{"formula": "BiYO3", "sg": "P3m1", "case": "(11-20) surface, 7.5 Å film", "xc": "PET-MAD-S 1.6 (machine-learned potential)", "surface formation energy [J m⁻²]": 0.6}